We ran DFT-r2SCAN on a tetragonal Ni3Pd4Ag(001) slab (P4/mmm) and found that its surface energy per unit area is 1.31 J m-2.
When a monoclinic K3BSe3(11-1) slab (P21/m) is calculated with r²SCAN+rVV10, the surface energy per unit area is 0.30 J m-2.
We ran DFT-r2SCAN on a brownmillerite-type dicalcium aluminate(411) slab (remark: may be polar) and found that its surface energy per unit area is 1.66 J m-2.
When the (001) surface of Ag2BiSnO6 (C2) is calculated with DFT-r2SCAN, the surface energy per unit area is 0.09 J m-2.
We ran DFT-r2SCAN on a trigonal In7V4Se14(0001) slab (P3) and found that its surface energy per unit area is 0.04 J m-2.
When a tetragonal KAl3Si(103) slab (I4mm) is calculated with DFT-r2SCAN, the surface energy per unit area is 0.68 J m-2.
We ran DFT-r2SCAN on an orthorhombic Zr2ZnN(010) slab (Cmcm) and found that its surface energy per unit area is 1.66 J m-2.
We ran DFT-r2SCAN on a trigonal ZnWN2(01-14) slab (P3m1) (remark: may be polar) and found that its surface energy per unit area is 2.14 J m-2.